{"compound": "Pt5Ag", "space_group": "Cmmm", "method": "vdW-DF-C09", "remark": "doubtful: it includes the strain energy of another functional's geometry", "ΔEf [eV/atom]": 0.03}
{"compound": "LaY2AlO6", "space_group": "R3", "method": "DFT-PBEsol", "CBM effective mass [m_e]": 0.76}
{"compound": "NbRu2RhAl2", "space_group": "P4mm", "system": "(110) surface plane, t_film = 8.6 Å", "method": "GAM", "DOS within ~0.2 eV of EF [states/eV per atom]": 0.624}
{"compound": "InGa4Al", "space_group": "C2/m", "method": "DFT (LDA)", "remark": "doubtful: it includes the strain energy of another functional's geometry", "ΔEf [eV/atom]": 0.07}
{"compound": "Ga4AlN3P2", "space_group": "C2", "system": "(100) surface, 15.4 Å film", "method": "HISS", "computed energy band gap [eV]": 1.54}
{"compound": "PbZrSe3", "space_group": "Pnma", "method": "DFT-PBEsol", "computed energy band gap [eV]": 0.64}
{"compound": "Cr3N", "space_group": "P6322", "system": "(11-20) surface plane, t_film = 11.5 Å", "method": "DFT-r2SCAN", "nearest-neighbor distance averaged over all atoms [Å]": 1.891, "film thickness (nucleus to nucleus) [Å]": 10.40, "shortest interatomic distance d_min [Å]": 1.839}
{"compound": "Sc12ZrIn3", "space_group": "P4/mmm", "system": "substitutional Zn on the In site (Zn_In) (site 2 of 2), 1/6 substitution", "method": "DFT-PBEsol", "DOS within ~0.4 eV of EF [states/eV per atom]": 1.364}